Formula  Space group  Functional  Result
BaNi2P2  I4/mmm  r²SCAN  Ni–P nearest-neighbor distance 2.23 Å; Ba–P nearest-neighbor distance 3.37 Å
Cu5Si2S7  Cc  r²SCAN  Si–S nearest-neighbor distance 2.12 Å; Cu–S nearest-neighbor distance 2.25 Å
Ba8HfTi7O24  I4mm  r²SCAN  Ti–O nearest-neighbor distance 1.81 Å; Hf–O nearest-neighbor distance 2.03 Å; Ba–O nearest-neighbor distance 2.78 Å
SrTiVO5  C2/c  r²SCAN  V–O nearest-neighbor distance 1.77 Å; Ti–O nearest-neighbor distance 1.88 Å; Sr–O nearest-neighbor distance 2.47 Å